DFT results

Formula; System; Theory; Remark; Result
ZrS3 on WSe2; -; r2SCAN+rVV10 with HSE06 band edges; -; conduction band offset of ZrS3 with respect to WSe2 -1.062 eV
Br as an interstitial at the interface of Si on Si0.75Ge0.25(001); 1.66×10¹⁴ per cm²; r²SCAN; the alloy is an ordered stand-in; "dopant energy at the interface relative to that in bulk Si0.75Ge0.25 0.00 eV; E_seg (from bulk Si) -0.04 eV; E(solute in Si) − E(solute in Si0.75Ge0.25) 0.04 eV"